Simulation summary

Ba3Pd2Sn4 (C2/m) by DFT-r2SCAN => second-order elastic constant C46 0.8 GPa
Ba2BiMnS5 (Cmc2_1) by r2SCAN+rVV10 => second-order elastic constant C44 10.9 GPa, second-order elastic constant C55 37.2 GPa, second-order elastic constant C66 26.7 GPa
PdCu2Au6 (C2/m) by DFT-r2SCAN => second-order elastic constant C11 206 GPa, second-order elastic constant C12 141 GPa, second-order elastic constant C13 131 GPa, second-order elastic constant C22 191 GPa, second-order elastic constant C23 156 GPa, second-order elastic constant C33 182 GPa
C28H28N4O2S2 (P-1) by r2SCAN+rVV10 => second-order elastic constant C24 -3.0 GPa, second-order elastic constant C25 1.0 GPa, second-order elastic constant C26 -4.3 GPa, second-order elastic constant C34 -5.7 GPa, second-order elastic constant C35 1.2 GPa, second-order elastic constant C36 -2.4 GPa